DFT results

| crystal | space group | system | functional | remark | energy relative to the ferromagnetic start [meV per Fe atom] |
|---|---|---|---|---|---|
| iron(II) selenide | P63/mmc | non-spin-polarized | MS2 | doubtful: it includes the strain energy of another functional's geometry | -24.41 |
| Fe3Zr2Ge | P63/mmc | non-spin-polarized | DFT-PBE | - | 244.7 |
| BiFe2AsO6 | R3 | (10-11)-layered antiferromagnetic order | DFT-PBEsol | doubtful | -178.5 |
| FeB2N3 | R32 | (10-10)-layered antiferromagnetic order | DFT (LDA) | doubtful: it includes the strain energy of another functional's geometry | -48.83 |
| diiron arsenide | P4/nmm | non-spin-polarized | SCAN | doubtful: it includes the strain energy of another functional's geometry | 486.4 |
| cubic FeBaO3 | Pm-3m | non-spin-polarized | DFT (LDA) | - | 804.6 |
| Fe2SiP | Pmc21 | non-spin-polarized | DFT-PBEsol | doubtful: it includes the strain energy of another functional's geometry | -8.19 |
| NbFeLiO4 | Imma | non-spin-polarized | DFT-r2SCAN | doubtful: it includes the strain energy of another functional's geometry | 815.2 |
| C2/c clinoferrosilite (ferrous metasilicate) | - | (001)-layered antiferromagnetic order | revTPSS | doubtful: it includes the strain energy of another functional's geometry | 101.8 |
| hexagonal FeGe | P6/mmm | no spin | TPSS | - | 267.3 |
| CsFe2SiAs | I4mm | no spin | DFT-PBE | doubtful: it includes the strain energy of another functional's geometry | 54.18 |
| PtPd2Fe | Fmmm | non-spin-polarized | DFT (LDA) | doubtful: it includes the strain energy of another functional's geometry | 571.2 |
| GaFe3C | Pm-3m | non-spin-polarized | rSCAN | doubtful: it includes the strain energy of another functional's geometry | 262.9 |
| BiFePbBaO6 | F-43m | non-spin-polarized | DFT (LDA) | doubtful: it includes the strain energy of another functional's geometry | 1152 |
| Fe2Hf | Fd-3m | (001)-layered antiferromagnetic order | DFT-r2SCAN | doubtful: it includes the strain energy of another functional's geometry | 380.3 |
| Pt2Fe3 | P4/mmm | non-spin-polarized | DFT-r2SCAN | doubtful: it includes the strain energy of another functional's geometry | 1253 |